Computed values

Task: estimate the r2SCAN+rVV10 result for InGaAs$_{2}$ (100) [zincblende (110)]/MgRh$_{2}$O$_{4}$ (110).
Answer: work of separation 2.15 J/m^2, closest atomic contact across the interface 1.85 angstrom and interface dipole Δ 0.365 eV

Q: What does r2SCAN+rVV10 give for Cmcm NiB(010) on Im-3m W(110)?
A: The work of separation is 4.57 J/m^2, the closest atomic contact across the interface is 2.22 angstrom and the contact potential difference Φ(film) − Φ(substrate) is 0.184 eV.